{"formula": "the reaction cyclo[C(CH3)(CHC(CH3)(O))OSi]* → SiOC(CH3)(CHC(CH3)(O))* on Rh(100)", "xc": "optB88-vdW//rev-vdW-DF2", "remark": "the same calculation in rev-vdW-DF2 missed its lab check; further bonds break past the saddle", "activation barrier from the adsorbed reactant [eV]": 1.29}
{"formula": "CH2CHC* dissociation to CHCHC* + H* at the (100) surface of iridium", "xc": "RPBE//rev-vdW-DF2", "activation barrier from the adsorbed reactant [eV]": 0.62}